Calculated properties

Al(C2H5)3 adsorbed on Al/Ni-terminated NiAl(110) | optB88-vdW//rev-vdW-DF2 (remark: the same calculation in rev-vdW-DF2 missed its lab check on binding energies) | adsorption Gibbs free energy ΔG_ads(T, p) at T = 200 °C and p = 10 Pa, harmonic approximation 0.18 eV | adsorption Gibbs free energy ΔG_ads(T, p) at T = 300 °C and p = 10 Pa, harmonic approximation 0.48 eV | adsorption Gibbs free energy ΔG_ads(T, p) at T = 400 °C and p = 10 Pa, harmonic approximation 0.76 eV
Si-terminated CoSi2(111) with one Si atom in the surface plane replaced by Sn | rev-vdW-DF2 (remark: this method missed its lab check on pure metals; the thin clean slab is slightly more stable with its upper planes slid) | substitution energy E_sub (Sn from solid α-Sn, Si to solid Si) -0.09 eV | impurity segregation energy, E(this site) − E(same site type 6.1 Å deep) -1.79 eV
rocksalt LaSb, cell and coordinates from the r²SCAN meta-GGA | r²SCAN + Boltzmann transport with a constant relaxation time (remark: this method missed its lab check on Hall coefficients for a constant mean free path; without dispersion, so weakly bound layers or chains may lie too far apart; its Fermi surface is small, so slight doping could change this greatly) | normal Hall coefficient at 295 K (low field, negative for n-type conduction) -227 ×10⁻¹⁰ m³/C
interstitial oxygen in amorphous indium zinc oxide (In:Zn = 1:2), defect charge -1, three O–Zn bonds of 1.97, 2.05 and 2.09 Å | r²SCAN (remark: a learned potential made the glass) | Bader charge q_Bader of that O -0.94 e
gas-phase dissociative ionization e⁻ + Ni(OH)(acac) → Ni(OH) + acac⁺ (rearranged) + 2 e⁻, acac: acetylacetonato | PBE0-D3(BJ)//ωB97X-D3(BJ) (remark: not checked against measurements) | thermochemical onset at 0 K 12.56 eV
the reaction SiH3SiH2SiH2* → SiH3SiH2* + SiH2* on Si-terminated tetragonal MoSi2(112) | rev-vdW-DF2 (remark: not checked against measurements) | ΔrE for separately adsorbed species -0.50 eV
reaction TiCpCl* → TiCl* + (Cp)* on Al-terminated Al3Ti(110) | r²SCAN+rVV10//rev-vdW-DF2 (remark: this method puts whole depositions too far uphill) | ΔrE for separately adsorbed species 1.13 eV
polar Pca2₁ phase of ZrO2 with 3.12 cat.% Lu and 3.12 cat.% Ta, σ = 0, one Zr30LuTaO64 SQS supercell, coherent polarization reversal with polar/spacer layer exchange | GGA-PBEsol (remark: not checked against measurements) | reaction energy of polarization switching, E_final − E_initial, without dopant rearrangement -0.1 meV per formula unit | ferroelectric polarization Ps along c, half of the total reversal 2P_s 54.3 μC cm⁻²